Calculated properties

[r2SCAN+D4] monoclinic Ge5Te6 in C2/m: formation energy = 0.00 eV per atom
[DFT-r2SCAN] cubic Mn7Co in Im-3m: G = 58 GPa, modulus of elasticity in tension = 143 GPa